monoclinic BeCd$_{2}$ (C2/c, No. 15) by DFT-PBEsol (remark: doubtful: the cell and its end members may not have kept one structure) -> ΔE$_{mix}$ vs. P63/mmc Be and P63/mmc Cd 240.3 meV per atom